Simulation summary

Y3Zn3Si2 (Cmcm); DFT-r2SCAN; average interband dielectric loss factor ε″ over the 800–2500 nm band 27
Y3PdCu3 (Imm2); DFT-r2SCAN; palladium electric field gradient (V_zz) 8.38 ×10²¹ V/m²; EFG asymmetry parameter η at the Pd site 0.61; magnitude of the Pd quadrupole coupling constant 134 MHz; highest zero-field quadrupole resonance frequency of the Pd nuclei 37.7 MHz